Simulation summary

Crystal, Case, Functional, Ga–N distance to the leaving group [Å], Imag. freq. (abs. value) [cm-1], Ga···F distance for the bond being formed [Å], Angle between the incoming and leaving groups at the reaction center [degrees]
GaN model cluster Ga(NH₂)₂(NH₃)-NHGa(NH₂)₂(NH₃) at the first transition state of its gallium–nitrogen bond cleavage by HF in aqueous medium, "3 further explicit waters, etchant at 1 mol/L, a path on which the metal first binds the new group; at this point: Ga-F forms", B3LYP-D4/C-PCM, 2.041, 105, 2.488, 87